| crystal | space group | case | theory | remark | result |
|---|---|---|---|---|---|
| Mo2Sb3(100) surface | C2/m, monoclinic | 5.9 Å film | r2SCAN meta-GGA | - | electronic density of states near the Fermi level (within about 0.2 eV) 0.387 states/eV per atom |
| Ba2Pt3 | Cmce | - | PET-OMAD-S (machine-learned potential) | - | bulk modulus B_0 78 GPa |
| SrNiSi2 | R3m | - | PET-OMat-S (machine-learned potential) | - | minimum optical phonon frequency ω_min at the Γ point (imaginary modes negative) 113.7 cm⁻¹ |
| paramontroseite VO2 | - | Zr substitutional on vanadium, 1 in 8 | HSE06 hybrid DFT | doubtful: the cells may differ in a second way, such as a distortion that only some of them made, so their differences needn't come from the stated change | largest local spin magnetic moment μ_spin 1.188 μB |